free-standing HfO2 slab (parent phase: non-polar orthorhombic Pbcn, orientation: (001), cation layers: 4), indices in the a, b, c = 4.9, 5.7, 5.2 Å setting, adsorbate-free by HSE06 on r2SCAN+rVV10 geometries (remark: not checked against measurements; the k-mesh can miss a band edge) -> VBM depth below the mean vacuum level of the two faces 7.61 eV, EA (average of both surfaces) 2.56 eV, computed band gap Eg (counting any surface states) 5.06 eV
free-standing Al2O3(100) (θ parent phase, C2/m, thickness of 6 cation layers), hkl for a 11.8 × 2.9 × 5.6 Å cell, ε_biax = -2%, bare by HSE06 on r2SCAN+rVV10 geometries (remark: this method missed its lab check; the k-mesh can miss a band edge) -> ionization energy from the bulk VBM averaged over both surfaces 7.93 eV
M-phase (P21/c) ZrO2 (001) film with 6 layers of metal ions and vacuum on both sides, no adsorbates by HSE06 on r2SCAN+rVV10 geometries (remark: not checked against measurements; the k-mesh can miss a band edge) -> VBM depth below the mean vacuum level of the two faces 8.03 eV, EA (average of both surfaces) 3.00 eV, computed band gap Eg (counting any surface states) 5.03 eV
a free-standing (010) film of 6 cation layers cut from monoclinic (P21/c) Hf0.5Zr0.5O2, Hf and Zr in alternate planes, with 2 H2O taken up on each face per 27 Å² cell by r2SCAN+rVV10 (remark: the same calculation in HSE06 missed its lab check; sensitive to the arrangement of H; the k-mesh can miss a band edge) -> ionization energy from the bulk VBM averaged over both surfaces 6.00 eV
free-standing rutile (P42/mnm) SnO2(110) slab with 4 cation layers, bare slab, in-plane cell relaxed, areas from the unrelaxed cell by one-shot HSE06 on r2SCAN+rVV10 orbitals and geometries (remark: this method missed its lab check; the k-mesh can miss a band edge) -> ionization energy from the bulk VBM averaged over both surfaces 9.27 eV